First-principles data

Within r2SCAN+rVV10, LaZnSbO in P4/nmm is found to have a density of 6.73 g/cm³, an energy above competing phases of -76 meV/atom and a cohesive energy of 4.85 eV/atom.
Within r2SCAN, nickel(II) pyrovanadate in P21/c, monoclinic is found to have an energy of formation of -2.09 eV per atom.
TlAgHgSe3 in Cm was studied in r2SCAN+rVV10, where its energy of the cheapest swap of two unlike atoms equals 0.04 eV.
Ag2ZnSiTe4 in I-42m was studied in HSE06+D3, where its calculated band gap equals 1.10 eV.
a L21 SnFeRu2(3 3 1) slab was studied in r2SCAN+rVV10, where its surface energy equals 2.58 J/m².
Sn2Bi2S5 in P-3m1, trigonal was studied in r2SCAN+rVV10, where its net moment equals 0.00 μB per atom.
Within HSE06, La2Sn2O7 in Fd-3m is found to have a calculated least direct gap of 4.39 eV. When La2Sn2O7 (Fd-3m) is measured, the band gap is 4.5 eV (pyrochlore).
Within r2SCAN+rVV10, SnZrSe4 in P2/m, monoclinic is found to have a volume of 26.1 Å³ per atom.
a Ga3Zr5C(10-10) slab in P63/mcm, hexagonal was studied in r2SCAN, where its work function equals 4.74 eV.
lanthanum orthoantimonate in P21/c, monoclinic was studied in r2SCAN+rVV10, where its volume equals 13.8 Å³ per atom.
a GaMg6Li(1 0 0) slab in Amm2, orthorhombic was studied in the study of adsorption in HSE06+D4 (starting from r2SCAN's structures) (remark: on one of two sides that nearly tie), where its adsorption energy of Cl by HSE06+D4 equals -2.09 eV.
Nb2PdTe6 in C2/m was studied in r2SCAN+rVV10, where its bulk modulus equals 33 GPa.
Cs3P2I9 in P-3m1, trigonal was studied in r2SCAN+rVV10, where its calculated least direct gap equals 1.29 eV.
Sr3CaO4 in Pm-3m was studied in r2SCAN, where its shear modulus equals 64 GPa and its Young's modulus equals 157 GPa.
C6H4SBr2 in P21/c, monoclinic was studied in HSE06, where its calculated least direct gap equals 4.21 eV and its calculated band gap with spin-orbit coupling equals 3.96 eV.
Within r2SCAN, a Be2CuRh(1 1 0) slab in P4/mmm, tetragonal is found to have a surface energy of 2.35 J/m².
Within r2SCAN, Co4Fe3Ge2 in P-3m1, trigonal is found to have a net moment of 1.61 μB per atom.
Within r2SCAN, a PdOsNb6(3 2 1) slab in Pm-3, cubic is found to have a surface energy of 2.73 J/m².
RhZrGe in Pnma, orthorhombic was studied in r2SCAN, where its density equals 8.84 g/cm³, its energy above competing phases equals -91 meV/atom, its cohesive energy equals 6.01 eV/atom and its states at Fermi level equals 0.62 per eV per atom.
Within r2SCAN, an interstitial O atom in V7Ta6 in R-3m, rhombohedral is found to have a binding energy of one added O atom of 3.38 eV, a volume that one added O atom takes up of 8.1 Å³ and a change of the cell's net moment with one O atom added of 0.00 μB.
Within r2SCAN, interstitial Cl in Gd2Ru2O7 in Fd-3m (remark: with one O atom pushed out of its site) is found to have a volume that one added Cl atom takes up of 20.3 Å³.
copper diselenide in I-42m, tetragonal (spin-paired calculation) was studied in r2SCAN+rVV10, where its density equals 5.38 g/cm³, its cohesive energy equals 3.19 eV/atom and its states at Fermi level equals 0.618 per eV per atom.
A substitutional Cd impurity at the In site in wurtzite indium monoarsenide was studied in the study of a defect (r2SCAN, against HSE06's band edges), where its defect's formation energy in mid-gap, under the growth that favours it equals 0.50 eV.
Within r2SCAN+rVV10, GaCu2BSe4 in I-4, tetragonal is found to have a density of 5.70 g/cm³, an energy above competing phases of 30 meV/atom and a cohesive energy of 3.90 eV/atom.